First-principles data

AM05 predicts that Li3As (#225) has a formation energy of -0.70 eV per atom. In experiments on Li3As (P63/mmc), the formation enthalpy is -340 kJ/mol.

PET-OMat-S (machine-learned potential) gives Hg2SnGeP4 (#82) a formation energy of 0.03 eV per atom.

WC gives CoCuAl2 (#225) a formation energy of -0.37 eV per atom.

HSE predicts that CaIrCoSi2 (I-4m2) has a formation energy of -0.74 eV per atom.

HSE gives Rb2N3I (P4/mbm) a formation energy of -0.62 eV per atom.

r2SCAN+rVV10 gives CaPb2Br5Cl (Cm) a formation energy of -1.71 eV per atom.

BLYP gives Mo8Al3B (#89) (remark: doubtful: it includes the strain energy of another functional's geometry) a formation energy of 0.03 eV per atom.

RPA@r2SCAN gives Au2Al (#65) a formation energy of -0.24 eV per atom. Measurements on Au2Al (phase not stated) find a formation enthalpy of -25 kcal/mol (298 K).

optPBE-vdW predicts that PtAg (#164) has a formation energy of 0.00 eV per atom.

r2SCAN+D3(BJ) predicts that Rb2SrCd2O4 (#12) (remark: doubtful: it includes the strain energy of another functional's geometry) has a formation energy of -1.68 eV per atom.

r²SCAN gives La3Al (#139) a formation energy of -0.21 eV per atom.

GGA-PBEsol predicts that NbVAl (#74) has a formation energy of -0.19 eV per atom.

DFT-LDA predicts that NaInCl4 (#82) has a formation energy of -1.44 eV per atom.

GGA-PBEsol predicts that Zn2CdGe3As6 (#5) has a formation energy of -0.06 eV per atom.

r²SCAN predicts that Sc2HfNbO (#123) has a formation energy of -1.18 eV per atom.

PET-OMat-S+D3(BJ) (machine-learned potential) predicts that CaMg2NAs (#123) has a formation energy of -0.95 eV per atom.